First-principles data

- clean (0001) surface of β-Si₃N₄, N atom (in C3H8N; bonded to 2 C, and to Si of the surface) of the adsorbed product of the step Hf(NEtMe)4 → Hf(NEtMe)3* + NEtMe*, coverage = 0.67/nm2: r²SCAN on r²SCAN+rVV10 geometries (remark: the surface is metastable, as it has a lower form; the product may have lower forms) Bader atomic charge q(N) in the electronic ground state -1.55 e, Bader charge on core-ionised N, counting the hole's positive charge -1.33 e, number of electrons gained by the adsorbate on core-hole formation from Bader analysis, which overestimates the charge transfer 0.19